Simulation summary

| Formula | Space group | Case | Functional | Result |
|---|---|---|---|---|
| Mg2InN | R-3m | - | optB86b-vdW | mean density of states in a window of roughly ±0.2 eV centred on E_F 0.264 states/eV per atom; Fermi velocity averaged over the Fermi surface 5.780 10⁵ m/s |
| Y3N | R-3c | - | vdW-DF-cx | mean density of states in a window of roughly ±0.2 eV centred on E_F 1.143 states/eV per atom |
| LaY2NC2 | P-3m1 | - | LDA | mean density of states in a window of roughly ±0.2 eV centred on E_F 1.130 states/eV per atom |
| Ta3WCo2 | Fmm2 | +0.75% biaxial strain in the (001) plane | PBEsol | mean density of states in a window of roughly ±0.2 eV centred on E_F 0.859 states/eV per atom; strain energy 1.751 meV per atom; mean biaxial stress (tension positive) 2.575 GPa |